DFT results

Within r²SCAN+D3(BJ), triclinic In₇HgP₄As₄ (P1, #1) (far pair) (remark: doubtful: the cell, or its vacuum, may be too small for this result) is found to have an interaction energy of the pair (negative for attraction) of 0.071 eV.

Within PET-OMat-S (machine-learned potential), triclinic AlZn₇S₅Te₃ (P1, #1) (far pair) is found to have an interaction energy of the pair (negative for attraction) of 0.709 eV.

triclinic Ga₁₃Si₂Al₅B₅As₂₅ (P1, #1) (close pair) was studied in DFT-HSE06 (remark: doubtful: it includes the strain energy of another functional's geometry), where its interaction energy of the pair (negative for attraction) equals 0.258 eV.

Within DFT-HSE06, orthorhombic Ta₄B₇P (Cmmm, #65) (close pair) (remark: doubtful: it includes the strain energy of another functional's geometry) is found to have an interaction energy of the pair (negative for attraction) of -0.346 eV.

rhombohedral Ti₈Ta₂Al₄C₅Cl (R3m, #160) (middle pair) was studied in DFT-r2SCAN (remark: doubtful: the reference from which the result counts may be unsound), where its interaction energy of the pair (negative for attraction) equals 0.299 eV.

tetragonal Zr₁₀Ti₂PdIn₃ (P4mm, #99) (middle pair) was studied in HSEsol (remark: doubtful: it includes the strain energy of another functional's geometry), where its interaction energy of the pair (negative for attraction) equals -0.244 eV.

cubic Mn₈Al₇As (Fd3̄m, #227) (far pair) was studied in DFT-r2SCAN (remark: doubtful), where its interaction energy of the pair (negative for attraction) equals 0.089 eV.

triclinic Ir₈SiO₁₅ (P1, #1) (middle pair) was studied in DFT-HSE06 (remark: doubtful: it includes the strain energy of another functional's geometry), where its interaction energy of the pair (negative for attraction) equals -0.523 eV.

Within DFT-r2SCAN, Na2ZrGe2SO6 (P-1) (middle pair) is found to have an interaction energy of the pair (negative for attraction) of -0.651 eV.

Within DFT-PBEsol, triclinic Sc₇BiTe₂Se₂ (P1, #1) (middle pair) (remark: doubtful: the cells may differ in a second way, such as a distortion that only some of them made, so their differences needn't come from the stated change) is found to have an interaction energy of the pair (negative for attraction) of -1.610 eV.

Zr5TaAsN5 (P1) (far pair) was studied in DFT (LDA) (remark: doubtful: it includes the strain energy of another functional's geometry), where its interaction energy of the pair (negative for attraction) equals -1.162 eV.

monoclinic Ag₃CdBi₈S₁₅ (Cm, #8) (far pair) was studied in DFT-HSE06 (remark: doubtful: it includes the strain energy of another functional's geometry), where its interaction energy of the pair (negative for attraction) equals 0.126 eV.

Within PET-MAD-S 1.6 (machine-learned potential), Zn2Au10Ga9Sb9 (Cm) (middle pair) is found to have an interaction energy of the pair (negative for attraction) of -0.059 eV.

trigonal ordered Hf₀.₂₅Ti₁.₇₅ZnN (P3̄m1, #164) (middle pair) was studied in OFR2 (remark: doubtful: it includes the strain energy of another functional's geometry), where its interaction energy of the pair (negative for attraction) equals -0.022 eV.

Within DFT-PBEsol, monoclinic Ag₁₀FeCu₅ (Cm, #8) (close pair) (remark: doubtful) is found to have an interaction energy of the pair (negative for attraction) of -0.531 eV.

Within DFT-r2SCAN, tetragonal Tl₅HgNb₂S₈ (I4̄m2, #119) (far pair) is found to have an interaction energy of the pair (negative for attraction) of -0.679 eV.

Within DFT-HSE06, monoclinic Li₅PbNb₂O₈ (P2, #3) (middle pair) (remark: doubtful: it includes the strain energy of another functional's geometry) is found to have an interaction energy of the pair (negative for attraction) of -0.525 eV.

monoclinic Mg₉La₁₆Y₂ (Cm, #8) (far pair) was studied in r²SCAN+SOC (remark: doubtful: it includes the strain energy of another functional's geometry), where its interaction energy of the pair (negative for attraction) equals -0.025 eV.

orthorhombic Nb₂₄Te₇Br (Cmmm, #65) (far pair) was studied in MACE-MPA-0 (machine-learned potential), where its interaction energy of the pair (negative for attraction) equals 0.036 eV.

Within DFT-HSE06, Mg2Cd4Hg2AsTe7 (P1) (close pair) (remark: doubtful: it includes the strain energy of another functional's geometry) is found to have an interaction energy of the pair (negative for attraction) of -0.110 eV.

triclinic Mg₅PbGe₆O₁₈ (P1, #1) (middle pair) was studied in Hartree-Fock (remark: doubtful: it includes the strain energy of another functional's geometry), where its interaction energy of the pair (negative for attraction) equals -2.065 eV.

monoclinic Hf₁₀MoGe₅ (C2/m, #12) (close pair) was studied in OFR2 (remark: doubtful: it includes the strain energy of another functional's geometry), where its interaction energy of the pair (negative for attraction) equals -0.531 eV.

Within PET-OMat-S (machine-learned potential), tetragonal Mg₂CuPt₁₁Ga₂ (I4mm, #107) (middle pair) is found to have an interaction energy of the pair (negative for attraction) of -0.356 eV.

Within HISS, orthorhombic Sr₂TaNb₄CO₈ (Imma, #74) (close pair) (remark: doubtful: it includes the strain energy of another functional's geometry) is found to have an interaction energy of the pair (negative for attraction) of 2.148 eV.

Within MACE-MPA-0+D3(BJ) (machine-learned potential), triclinic Sb₁₂Se₂Te₂₁ (P1, #1) (close pair) (remark: doubtful: the cell's symmetry or starting geometry may have kept it from a lower structure) is found to have an interaction energy of the pair (negative for attraction) of -0.110 eV.

Ta5CdS12 (P3) (far pair) was studied in HISS (remark: doubtful: it includes the strain energy of another functional's geometry), where its interaction energy of the pair (negative for attraction) equals -1.472 eV.

MgCd5Zn6S9Se3 (Cm) (close pair) was studied in optB88-vdW+U (remark: doubtful: it includes the strain energy of another functional's geometry), where its interaction energy of the pair (negative for attraction) equals 0.023 eV.

monoclinic Ga₁₃Pb₂As₁₂Sb₃ (Cm, #8) (close pair) was studied in MACE-MPA-0 (machine-learned potential), where its interaction energy of the pair (negative for attraction) equals -0.124 eV.

Within DFT-r2SCAN, orthorhombic YFe₄P₁₀Se₂ (Imm2, #44) (close pair) is found to have an interaction energy of the pair (negative for attraction) of 0.896 eV.

monoclinic Sc₄Cu₄PO₇ (Cm, #8) (close pair) was studied in DFT-PBEsol (remark: doubtful: the cells may differ in a second way, such as a distortion that only some of them made, so their differences needn't come from the stated change), where its interaction energy of the pair (negative for attraction) equals -2.561 eV.

monoclinic ZrRu₁₇ (C2/m, #12) (close pair) was studied in DFT-HSE06 (remark: doubtful: it includes the strain energy of another functional's geometry), where its interaction energy of the pair (negative for attraction) equals 0.329 eV.

orthorhombic Ag₄Hg₂Ge₂PS₇ (Imm2, #44) (close pair) was studied in DFT-HSE06 (remark: doubtful: it includes the strain energy of another functional's geometry), where its interaction energy of the pair (negative for attraction) equals 0.118 eV.